Computed values

Q: What does HSE06 give for CsNaZnS2 [C2/c, monoclinic]?
A: The theoretical bandgap is 3.5 eV.

Q: What does PBEsol give for La_Sc (8-fold site) in Sc4AgZnGa2 [R-3m, rhombohedral] (1 in 16)?
A: The DOS near EF (about ±0.4 eV) is 0.756 states/eV per atom.

Task: estimate the r²SCAN result for S substituting for Cl in UPO4Cl [Cmcm] (1 in 4).
Answer: cell spin magnetic moment 7 μB and largest atomic spin magnetic moment 1.963 μB

Task: estimate the PBEsol result for Ge substituting for Zn in ZnV2O4 [I41/amd] (1 in 4) (remark: not the ground state).
Answer: DOS near EF (about ±0.4 eV) 0.616 states/eV per atom, spin polarization near the Fermi level 76.19 %, cell spin magnetic moment 15.57 μB and largest atomic spin magnetic moment 1.568 μB

Q: What does PET-MAD-S 1.6 (machine-learned potential) give for Sr2N2F [C2/c, monoclinic] (remark: without LO-TO splitting)?
A: The ω_max(Γ) is 1195 cm-1.

Task: estimate the HSE06 result for the CaNiGa2 (001) surface [Cmcm, orthorhombic] (13.8 Å film) (remark: doubtful: it includes the strain energy of another functional's geometry).
Answer: γ_surf 1.3 J/m²

Task: estimate the MACE-MPA-0 (machine-learned potential) result for the Co3NiSiGe (100) surface [Pmn2_1, orthorhombic] (5.5 Å film).
Answer: γ_surf 2.0 J/m²

Q: What does WC give for the (110) surface of Pt4Pd4Zn [I4/mmm] (5.8 Å film)?
A: The DOS near EF (about ±0.2 eV) is 1.386 states/eV per atom.

Q: What does vdW-DF2 give for Ga_Si in Ag3SiTe4 [I-42m, tetragonal] (1 in 5)?
A: The DOS near EF (about ±0.4 eV) is 0.514 states/eV per atom.

Task: estimate the HSE06 result for the Nb2IrPdSi2 (010) surface [Pmc2_1, orthorhombic] (7.3 Å film).
Answer: E_vac − EF 4.6 eV

Task: estimate the r²SCAN result for Vac_Mg^{×} in Mg3PdGa2Al3 [P31m, trigonal] (27-atom cell).
Answer: average outward breathing displacement of the defect's nearest neighbours -0.048 Å and maximum host-atom displacement 0.123 Å

Task: estimate the rev-vdW-DF2 result for a sheet of alpha-SnO [P4/nmm] (2 layers).
Answer: energy of cleavage 0.4 J/m²

Task: estimate the HSE06 result for Sb_Te (next to 4 Hg) in ordered Cd0.2Hg0.8Te [I-4, tetragonal] (1 in 15) (remark: doubtful).
Answer: cell spin magnetic moment 0.250 μB and largest atomic spin magnetic moment 0.037 μB

Q: What does PBEsol+DMFT give for Y2OsNiSi4 [Pm]?
A: The theoretical bandgap is 0.0 eV.

Task: estimate the PBEsol+D3(BJ) result for a neutral Cd-on-Sb antisite in NaCdSb [P4/nmm] (24-atom cell, from the pure elements) (remark: doubtful).
Answer: energy of formation 1.3 eV

Task: estimate the HISS+SOC result for the (010) surface of CdTe [Pbca] (13.8 Å film).
Answer: electron affinity (EA) 3.6 eV
Measurements on CdTe (zinc blende, F-43m) find an electron affinity of 4.3 eV.